Calculated properties

We ran PBEsol on r2SCAN+rVV10 geometries on an unsupported (001) nanosheet comprising 6 cationic layers of t-Hf0.5Zr0.5O2 (P42/nmc) (Miller indices referred to a 3.6 × 3.6 × 5.2 Å cell, alternating Hf and Zr planes, 1 O adsorbed as peroxide per 26 Å² cell on each surface) (remark: not checked against measurements; the bare film is only metastable; it may have no barrier to the lower form; only metastable) and found that its peroxide formation energy per added O, referenced to the clean slab and O2 (negative = exothermic) is -0.097 eV. We ran one-shot HSE06 on r2SCAN+rVV10 orbitals and geometries on a vacuum-separated ZrO2 (100) slab containing 6 cation planes and constructed from the antipolar orthorhombic structure (space group Pbca) (orientation given for a 10.1 × 5.3 × 5.1 Å bulk cell, each surface carrying 2 adsorbed H2O per 27 Å²) (remark: the same calculation in r2SCAN+rVV10 missed its lab check; the bare film is only metastable) and found that its mean H2O uptake energy per molecule, relative to the adsorbate-free film (negative if downhill) is -1.494 eV. We ran PBEsol on r2SCAN+rVV10 geometries on a free-standing (101) film of 5 cation layers cut from tetragonal (P42/nmc) HfO2 (indexed on a 3.6 × 3.6 × 5.2 Å cell, with 5 H2O taken up on each face per 45 Å² cell) (remark: the same calculation in r2SCAN+rVV10 missed its lab check; the bare film is only metastable; it may have no barrier to the lower form; only metastable) and found that its mean H2O uptake energy per molecule, relative to the adsorbate-free film (negative if downhill) is -1.043 eV.